| compound | system | method | remark | ΔE_B(O 1s, initial state) with respect to the pristine-film O average [eV] | initial-state O 1s core-level binding energy shift relative to the same atom in the defect-free structure [eV] |
|---|---|---|---|---|---|
| amorphous In-Ga-Zn-O (In:Ga:Zn = 4:1:1) | O atom (bonded to 3 In and 1 Ga; 3.48 Å from the defect) at interstitial H (charge +1; as a hydroxyl; nearest metals Zn at 2.5 Å, In at 2.6 Å, Ga at 2.6 Å, In at 2.7 Å and In at 3.0 Å) | r2SCAN | not checked against measurements; a learned potential made the glass; without the cell's charged background, about 0.2 eV higher per unit of positive charge; with the core hole its sign may differ | -0.20 | -0.06 |
| amorphous InGaZnO4 generated with a cooling rate of 270 K/ps | O atom (neighbours Ga at 1.86 Å (which has 5 O), In at 2.16 Å (6 O), In at 2.22 Å (5 O); 2.62 Å from the defect) at interstitial H (charge -1; as H on metal; nearest metals Zn at 1.6 Å, In at 2.1 Å, Ga at 2.3 Å, Ga at 2.9 Å and Ga at 3.0 Å) | r2SCAN | not checked against measurements; a learned potential made the glass; usually not the lowest form at this charge; without the cell's charged background, about 0.2 eV higher per unit of positive charge; with the core hole its sign may differ | -0.09 | -0.39 |
| a-InZnO (In:Zn = 1:1) | O atom (bonded to 2 In and 2 Zn; 3.03 Å from the defect) at an O vacancy (charge +2; the missing O was bonded to 2 In and 1 Zn; nearest metals In at 2.1 Å, Zn at 2.2 Å, In at 2.3 Å, Zn at 2.9 Å and In at 2.9 Å) | r2SCAN | not checked against measurements; a learned potential made the glass; without the cell's charged background, about 0.2 eV higher per unit of positive charge; with the core hole its sign may differ | 0.53 | 0.46 |
| amorphous In-Ga-Zn-O (In:Ga:Zn = 1:1:4) | O atom (of a hydroxyl; neighbours Ga at 1.94 Å (which has 5 O), Zn at 2.03 Å (4 O); H at 0.968 Å; 0.97 Å from the defect) at interstitial H (charge +1; as a hydroxyl; nearest metals Ga at 2.5 Å, Zn at 2.5 Å, Zn at 2.6 Å, Zn at 2.7 Å and In at 2.8 Å) | r2SCAN | not checked against measurements; a learned potential made the glass; without the cell's charged background, about 0.2 eV higher per unit of positive charge; with the core hole its sign may differ | 0.93 | 1.22 |
| amorphous In-Ga-Zn-O (In:Ga:Zn = 2:1:1) | O atom (bonded to 3 In; 2.76 Å from the defect) at interstitial H (charge -1; as a hydroxyl; nearest metals In at 2.6 Å, Zn at 2.6 Å, In at 2.6 Å, In at 2.6 Å and Zn at 2.7 Å) | r2SCAN | not checked against measurements; a learned potential made the glass; it may ionize in a larger cell; metals trap two of the electrons, and in HSE06 such forms are almost never as stable as charge +1; without the cell's charged background, about 0.2 eV higher per unit of positive charge; with the core hole its sign may differ | -0.57 | 0.01 |
| amorphous In-Ga-Zn oxide (In:Ga:Zn = 10:1:1) | O atom (bonded to 4 In; 3.59 Å from the defect) at an O vacancy (charge +2; the missing O was bonded to 3 In; nearest metals In at 2.3 Å, In at 2.3 Å, In at 2.5 Å, In at 3.1 Å and In at 3.2 Å) | r2SCAN | not checked against measurements; a learned potential made the glass; without the cell's charged background, about 0.2 eV higher per unit of positive charge; with the core hole its sign may differ | 0.07 | 0.05 |
| a-GaZnO (Ga:Zn = 1:5) | O atom (bonded to 2 Ga and 1 Zn; 2.76 Å from the defect) at an O vacancy (charge 0; the missing O was bonded to 2 Ga and 1 Zn; nearest metals Ga at 1.4 Å, Ga at 1.6 Å, Zn at 1.7 Å, Zn at 3.3 Å and Zn at 3.4 Å) | r2SCAN | not checked against measurements; a learned potential made the glass; with the core hole its sign may differ | 0.17 | -0.01 |
| amorphous In-Ga-Zn-O (In:Ga:Zn = 3:1:2) | O atom (bonded to 1 In and 3 Zn; to 1 In and 2 Zn without the defect; 3.75 Å from the defect) at interstitial H (charge +1; as a hydroxyl; nearest metals Zn at 2.4 Å, In at 2.5 Å, Ga at 2.6 Å, Ga at 2.9 Å and In at 2.9 Å) | r2SCAN | not checked against measurements; a learned potential made the glass; includes a lasting rearrangement of the glass; without the cell's charged background, about 0.2 eV higher per unit of positive charge; with the core hole its sign may differ | 0.01 | 0.15 |